{"formula": "KLi6BiO6", "sg": "R-3m", "xc": "HSE03", "calculated lowest direct band-gap energy E_dir [eV]": 3.065}